Calculated properties

At the ωB97M-V//ωB97X-D3(BJ) level, gaseous WO(OMe) (name: methoxooxotungsten) (remark: a ground state's spin is unsure) shows a contribution of tungsten 6s atomic orbitals to the molecular orbital holding the excess electron in the relaxed anion of 68 %, a contribution of tungsten 5d atomic orbitals to the molecular orbital holding the excess electron in the relaxed anion of 24 % and a r_rms (added-electron orbital, anion at its optimized geometry) of 2.0 Å.

According to ωB97M-V//ωB97X-D3(BJ), gaseous WCp (name: (cyclopentadienyl)tungsten) (remark: a ground state's spin is unsure) has a contribution of tungsten 6s atomic orbitals to the molecular orbital holding the excess electron in the relaxed anion of 71 %, a contribution of tungsten 5d atomic orbitals to the molecular orbital holding the excess electron in the relaxed anion of 14 %, a proportion of the added electron's orbital lying outside the occupied shells of the free atoms at the optimized anion geometry of 12 % and a r_rms (added-electron orbital, anion at its optimized geometry) of 2.3 Å.